{"formula": "MnRhAu2", "sg": "I-4m2, #119", "xc": "DFT-r2SCAN", "unsigned on-site spin magnetic moment (Mn, w/ SOC) [Bohr magnetons]": 4.16}
{"formula": "MnNi6Sb", "sg": "P-6m2", "xc": "DFT-r2SCAN", "unsigned on-site spin magnetic moment (Mn, w/ SOC) [Bohr magnetons]": 3.79, "unsigned on-site spin magnetic moment (Ni, w/ SOC) [Bohr magnetons]": 0.51, "total m_s (with SOC) [μB per formula unit]": 6.59}
{"formula": "Rb2TaBr4F2", "sg": "C2/m, #12", "xc": "r2SCAN+rVV10", "unsigned on-site spin magnetic moment (Ta, w/ SOC) [Bohr magnetons]": 0.32}
{"formula": "Li4PaPu3S8", "sg": "R-3m, #166", "xc": "DFT-r2SCAN", "unsigned on-site spin magnetic moment (Pa, w/ SOC) [Bohr magnetons]": 0.93, "unsigned on-site spin magnetic moment (Pu, w/ SOC) [Bohr magnetons]": 4.68, "total m_s (with SOC) [μB per formula unit]": 16.45}